| crystal | symmetry | system | functional | e²qQ/h for ⁶⁹Ga [MHz] | spin density integrated over the atom's Voronoi cell [electrons] |
|---|---|---|---|---|---|
| wurtzite GaN | P63mc | Ga on N's site, charge +2, spin 1, about C3v symmetry, nucleus: Ga with 3 N at 1.90 to 1.92 Å and 1 Ga at 2.37 Å, 2.37 Å from the atom with the most spin, mean of 3 alike | r2SCAN on HSE06 geometries | 39.4 | 0.166 |